Calculated properties

With r2SCAN+rVV10, we obtain for SnBi [Fmmm, orthorhombic] a nearest-neighbour spacing d(Sn–Sn) of 3.01 Å and a nearest-neighbour Sn–Bi distance of 3.12 Å.

With r²SCAN, we obtain for RbFeCrS3 [P2_1/m, monoclinic] a bulk resistivity times mean free path along the axis where the product is largest of 583 ×10⁻¹⁶ Ω m² and a transport spin polarization of -100 %.

Calculations on RbK2CmV2O8 [P-3m1, trigonal] with HSE yield a theoretical energy gap of 4.56 eV.

With r²SCAN, we obtain for gamma-barium aluminum pentafluoride a bulk modulus K of 61 GPa.

Calculations on CaFe2Al2B [P4/mmm, tetragonal] with r²SCAN yield an atomic volume of 15.1 Å³ per atom.

With r2SCAN+rVV10, we obtain for Cd4AsTe2I [I-42m, tetragonal] a splitting of the top two valence bands of 0.00 eV.

Calculations on Ca3Co4O9 [P1, triclinic] with r2SCAN+U yield a 3d orbital population per Co atom (occupied states) of 6.9, a barycentre of the filled part of the Co 3d band referenced to the valence band edge Ev of -4.36 eV, a 2p orbital population per O atom (occupied states) of 5.2 and a barycentre of the filled part of the O 2p band referenced to the valence band edge Ev of -2.52 eV.

With r2SCAN+U+rVV10, we obtain for KCu2TiCl8 [P-1, triclinic] an E above hull of 40 meV/atom and a ρ_calc of 2.81 g/cc.

Calculations on Ac2Ni2Se [R-3m, rhombohedral] with r2SCAN+rVV10 yield a magnetic moment of 0.07 μ_B/atom.

With r2SCAN+rVV10, we obtain for CaB2N2H10 [C2] a me* along b of 0.52 m₀, an effective electron mass at 16° to the a* axis of 0.69 m₀ and an effective electron mass at 16° to the c direction of 1.1 m₀.

Calculations on Hf5Al3N [P6_3/mcm, hexagonal] with r²SCAN yield an absorption cross section per unit volume of a small sphere in water from 400 to 700 nm of 16 μm²/μm³ and an absorption cross section per unit volume of a small sphere in water from 700 to 1350 nm of 4.9 μm²/μm³.

Calculations on Ca2ScGaTe5 [Cmc21] with r2SCAN+rVV10 shifted to the HSE06 gap yield a static refractive index n(0) of 3.00, an ε_inf of 8.97, a RI at 589 nm of 3.41, a Δn (long-wavelength limit) of 0.173, a birefringence at a wavelength of 589 nm of 0.131 and a threshold energy for direct absorption of 1 per micrometer of 1.41 eV.

With r²SCAN, we obtain for MgVRh2 [Fm-3m] an unscreened Drude plasma energy of 2.52 eV, a lowest volume plasmon energy Ep of 8.66 eV, a total solar absorptance of an opaque surface of 41 %, a daylight transmission at 10 nm thickness of 19 % and a mean interband ε″ (800–2500 nm) of 44.

With r2SCAN+rVV10, we obtain for SrHgGeS4 [Ama2, orthorhombic] an electron effective mass m* of 0.78 m₀.

With r²SCAN, we obtain for MgNi2Si2 [I4/mmm, tetragonal] an unscreened Drude plasma energy of 5.43 eV, a lowest volume plasmon energy Ep of 18.02 eV, a plasmonic quality factor −ε1/ε2 at 633 nm of 0.79, a total solar absorptance of an opaque surface of 35 %, a daylight transmission at 10 nm thickness of 35 % and a width of the hyperbolic frequency range of 0.00 eV.

Calculations on Mg2Ir12Si7 [P-6, hexagonal] with r²SCAN yield a R(450 nm) of 48 %, a R(550 nm) of 49 %, a R(633 nm) of 52 % and a R(650 nm) of 53 %.

With r²SCAN, we obtain for LiAg2SbCl6 [R3, rhombohedral] a splitting of the top two valence bands of 0.00 eV.

Calculations on C6H18ClN3O7S [P31c] with r2SCAN+rVV10 yield a splitting of the top two valence bands of 0.00 eV.

With r²SCAN, we obtain for SrIn3Sn [Cmcm, orthorhombic] a R(450 nm) of 65 %, a R(550 nm) of 63 %, a R(633 nm) of 59 % and a R(650 nm) of 59 %.

Calculations on SrNiF6 [R-3, rhombohedral] with r2SCAN+U yield an average Bader volume of Sr of 17.7 Å³, an average Bader volume of Ni of 6.0 Å³ and an average Bader volume of F of 13.9 Å³.

Calculations on Co2AlGe [P4/mmm, tetragonal] with r²SCAN yield a magnetic moment of 0.34 μ_B/atom.

With r²SCAN, we obtain for CaRuPd2Ga4 [R-3m, rhombohedral] an atomic volume of 17.4 Å³ per atom.

Calculations on Rb2KNaO2 [Ibam] with r2SCAN+SOC yield a spin splitting ΔEVB of 0.00 meV, a spin-splitting coefficient αVB of 0.00 eV Å, a conduction-band spin splitting Δc of 0.00 meV and a CB spin-splitting coefficient α of 0.00 eV Å.

With r²SCAN, we obtain for ordered Hf0.5Zr0.5Sb0.5As0.5 [P6_3mc, hexagonal] a nearest-neighbour Hf–As distance of 2.66 Å, a nearest-neighbour Zr–As distance of 2.69 Å and a nearest-neighbour Hf–Sb distance of 2.93 Å.